[DFT-r2SCAN] zirconium trialuminide (space group #139), vacancy–H complex (V(Zr)–H(i)), D0_23 structure (remark: not checked against measurements): relative formation energy of H (most stable site = 0) under extreme Al-rich conditions, at which a native defect forms at no energy cost = 0.00 eV, relative formation energy of H (most stable site = 0) under extreme Zr-rich conditions, at which a native defect forms at no energy cost = 2.71 eV, ΔE_f relative to the most stable H site (midpoint chemical potentials) = 1.31 eV